DFT results

oxygen vacancy close to the interface between amorphous SiO2 and (010) β-Ga2O3, 2.4 Å into the β-Ga2O3 layer from interface 1, site with 4 gallium neighbours by r2SCAN (remark: one site in one model; a metastable level in HSE06; the same calculation in HSE06 missed its lab check) -> transition level above valence band of β-Ga2O3 (+2/+1) 2.75 eV, transition level above valence band of β-Ga2O3 (+1/0) 2.09 eV
Ni(CH2CHCH2)2* → Ni(CH2CHCH2)* + CH2CHCH2* step on Si-terminated NiSi2(111) already holding 5.2 CH2CHCH2* per nm², cell cross-section 1.15 nm^2 by harmonic transition-state theory on rev-vdW-DF2 (remark: this method missed its lab check on clean surfaces' barriers; the surface itself rearranges; it may split as it lands; the layer has a lower arrangement that the search missed; the layer rearranges into a higher form than its reference, and a lower one may exist; the search may have missed a lower arrangement of the layer; may be too fast, as any rise to the separated fragments isn't counted) -> log10 of the forward rate constant in s⁻¹ (200 °C) 1.4, log10 of the forward rate constant in s⁻¹ (300 °C) 2.9, log10 of the forward rate constant in s⁻¹ (400 °C) 4.0
N-doped amorphous In-Zn-O (one N_O, In:Zn = 1:5), in place of an O atom that was bonded to two Zn (2.08, 2.08 Å) and two In (2.20, 2.31 Å) by HSE06 (remark: a learned potential made the glass; not checked against measurements, and a related check on crystals missed; a single hole may be bound too weakly; one site in one model; includes a lasting rearrangement of the glass) -> effective correlation energy U -0.49 eV
O at the Ir/TiN coincidence phase boundary with (111) planes facing each other and N-terminated TiN, one impurity atom per 1.02 nm², near-coincidence match of 16:13 surface cells, in-plane rotation 13.9°, misfit accommodated by straining TiN 0.8% and 0.8% by PBEsol (remark: the same calculation in r2SCAN missed its lab check; an idealized interface, with no sites tried inside the TiN) -> Rice-Wang change in the work of separation per solute atom (negative if embrittling) (solute on the TiN fracture surface) 0.41 eV